r²SCAN on HSE06 geometries gives the complex formed by a Cl-on-O substitution and an Al-on-Zr substitution in m-zirconium oxide (charge -1, spin 1/2, on the O site with 3 Zr at a mean 2.09 Å, about C1 symmetry, nucleus: Zr with 7 O at 2.05 to 2.31 Å, 5.65 Å from the atom with the most spin) (remark: not checked against measurements) a quadrupole coupling eQVzz/h of ⁹¹Zr of -25.5 MHz.